| Crystal | Space group | Theory | Result |
|---|---|---|---|
| Cd4ZnTe5 (cadmium zinc telluride) | R3m, #160 | MACE-MPA-0+D3(BJ) (machine-learned potential) | shear modulus (Hill average) 11.63 GPa; Young's modulus (Hill average) 31.89 GPa; elastic constant C11 60.90 GPa; elastic constant C12 32.29 GPa; elastic constant C13 28.51 GPa; elastic constant C33 69.64 GPa |
| BaCuBSe3 | C2/m, #12 | DFT (PBEsol) | computed band gap 0.60 eV |
| intermetallic MgZr2Al | P4/mmm, #123 | EAM (force field) | volume 21.3 Å³ per atom |
| Na2MgZrS4 | P2/m | r2SCAN meta-GGA | mean distance from the S site to its 6 nearest neighbours 2.728 Å |